First-principles data

realgar (As4S4), substitutional N on the S site | the study of a defect (r²SCAN+rVV10, against HSE06's band edges) | defect formation enthalpy at mid-gap EF under the growth conditions most favourable to the defect 2.33 eV
La3SnO6 (R-3), Cd at an interstitial site | the study of a defect (r²SCAN, against HSE06's band edges, with one trapped carrier's self-interaction removed) | defect formation enthalpy at mid-gap EF under the growth conditions most favourable to the defect 1.65 eV | interstitial formation energy at mid-gap (elemental reference) 1.65 eV
Cs3TlBi2 (Ibam), H at an interstitial site | the study of a defect (r²SCAN+rVV10, against HSE06's band edges) | defect formation enthalpy at mid-gap EF under the growth conditions most favourable to the defect 1.01 eV
Gd2S3-type Y2O3 (Pnma), interstitial P | the study of a defect (r²SCAN, against HSE06's band edges) | defect formation enthalpy at mid-gap EF under the growth conditions most favourable to the defect 0.86 eV | interstitial formation energy at mid-gap (elemental reference) 0.52 eV